First-principles data

monoclinic HfTiSe<sub>2</sub>Te<sub>2</sub> in Pm, isolated sheet, 1 ML by rev-vdW-DF2 => density of states within about 0.2 eV of the Fermi level 0.333 states/eV per atom
GaN, film with its surfaces parallel to the (110) planes, thickness ≈ 8 Å, Al substituted for the outermost Ga by WC => electron affinity 3.93 eV